DFT (PBEsol) predicts that an ordered SnAs$_{0.8}$P$_{0.2}$(110) slab (space group I4/mmm, No. 139) (11.3 Å thick layer) (remark: doubtful) has a vacuum work function of 4.53 eV.